Computed values

| compound | symmetry | method | average volume per atom [Å³ per atom] |
|---|---|---|---|
| Sc2AgTiN4 | #187 | PBE | 13 |